Computed values

CuGe₂P₃ (Imm2), neutral O at an interstitial site, 30 atoms per supercell by DFT (r2SCAN) → largest host-atom relaxation distance 0.489 angstrom
Cd₄HgZnTe₆ (R3), neutral interstitial Te, 24-atom supercell, referenced to the pure elements by PBEsol+D3 (remark: doubtful: it includes the strain energy of another functional's geometry) → E_f 0.99 eV
BaLaAu₂Zn₂ (P3̄m1) by MACE-MPA-0 (machine-learned potential) → stiffness matrix element C44 19.35 GPa, Poisson's ratio νH in the Hill approximation 0.323
Zr₂TiCu(110) slab (P4/mmm), slab thickness = 4.3 Å by DFT (r2SCAN) → specific surface energy 1.58 J m-2